1. tetragonal GaZn$_2$Mo (P4/mmm, No. 123): r²SCAN (remark: the magnetic order is undecided) net magnetic moment μ 0.14 Bohr magnetons per atom
2. Sc3Ge7 (Cmmm), (130) surface: r²SCAN specific surface energy 0.83 J/m²
3. schreibersite (Fe$_3$P): r²SCAN maximum local magnetic moment 2.66 μ_B, net magnetization 1.79 T, absolute spin polarisation at the Fermi level 36 %, magnetic energy difference ΔE = E$_{other}$ − E$_{FM}$ (lowest-energy other order) 49 meV per magnetic atom; vs experiment: ordered moment = 1.84 μB (Fe3P type, for Fe, Fe(II) site, neutron diffraction), saturation magnetisation = 1.19 T (tetragonal, 293 K)
4. monoclinic AlCa$_3$N$_3$ (P2$_1$/c, No. 14): HSE06 calculated direct band gap 3.77 eV
5. tetragonal Bi$_3$SnZnLa$_2$ (P$\bar{4}$m2, No. 115): r²SCAN+rVV10 calculated bandgap 0.00 eV
6. hexagonal GaCo$_3$Ge$_2$ (P6/mmm, No. 191): r²SCAN upshift of the highest-wavenumber Raman line at 1% compressive linear strain 7.89 cm^-1
7. Ag2SiO3 (P212121): G₀W₀@r²SCAN G₀W₀ conduction-band complexity factor 1, smallest principal electron effective mass (G₀W₀) 0.41 m_e, m$_e$* (G0W0, heaviest direction) 0.57 m_e, assured electron complexity factor (G0W0) 1, assured electron density-of-states effective mass (G0W0) 0.48 m_e
8. gamma-Y$_2$Si$_2$O$_7$: QSGW with the vertex bandgap E$_g$ (QSGW + vertex) 9.05 eV, lowest direct QP bandgap (QSGW incl. vertex correction) 9.13 eV
9. tetragonal Be$_2$GeSiP$_4$(211) surface (I$\bar{4}$, No. 82): r²SCAN+rVV10 specific surface energy 1.44 J/m²
10. tarapacaite (CrK$_2$O$_4$), (011) slab, treated as non-magnetic: r²SCAN specific surface energy 0.34 J/m²
11. cubic Al$_{12}$InMg$_{16}$ (I$\bar{4}$3m, No. 217): phonons alone in PBEsol, at 300 K electron mean free path at 300 K 13.4 nm
12. chalcopyrite MgSiAs2 (I-42d), temperature: 300: GGA-PBEsol lattice thermal conductivity κ$_l$ parallel to c at T = 300 K from Boltzmann transport calculations with the PBEsol functional 10.83 W m⁻¹ K⁻¹